DFT results

Compound & Method & Remark & Result \\
\hline
Ni2B/3C-SiC(001) interface & DFT (r2SCAN) & - & interface energy E_int 1.11 J/m2 \\
interface between Ag(001) and SrO-terminated SrTiO3(001) (cubic perovskite structure) & r2SCAN+rVV10 with HSE06 band edges & - & electron barrier height 1.33 eV \\
monolayer ZrS2 on ZrSiS & r2SCAN+rVV10 & - & unrelaxed work of separation W_sep 0.285 J/m2; interlayer distance 3.155 Å; contact work function 4.874 eV; change in E_vac after adding the 2D layer 0.449 eV \\
Im-3m Ta(100)/P43212 ZnP2(001) interface & r2SCAN+rVV10 & this method failed a lab check: work of separation & work of separation 3.21 J/m2 \\
Fm-3m Co2MnSi(110)/Cc Ga2Se3(010) interface & r2SCAN+rVV10 with HSE06 band edges & this method failed a lab check: a barrier's change between two metals on one substrate & electron barrier height 0.57 eV; hole barrier height 1.49 eV \\
Pm-3m ZrRu(100)/P63/mmc MoS2(0001) interface & r2SCAN+rVV10 with HSE06 band edges & this method failed a lab check: a barrier's change between two metals on one substrate & electron barrier height 0.55 eV; hole barrier height 0.90 eV \\
Cmcm ZrSi(001) on I4/mcm AgAuF4(112) & r2SCAN+rVV10 & - & shortest nearest-neighbor distance across the interface 1.70 Å; interface dipole Δ -2.79 eV \\
Pm-3m YAg(100)/P21/m V2O5(001) interface & r2SCAN+rVV10 & this method failed a lab check: work of separation & work of separation 5.42 J/m2 \\